Simulation summary

Ir4Rh4Ni (I4/mmm)
functional: PET-OMat-S (machine-learned potential)
elastic stiffness c44: 190.0 GPa
isotropic Poisson ratio (VRH): 0.261
polycrystalline P-wave velocity: 5.445 km s⁻¹
transverse sound velocity vt of the polycrystalline aggregate: 3.098 km s⁻¹
elastic-constant Debye temperature TD: 426.2 K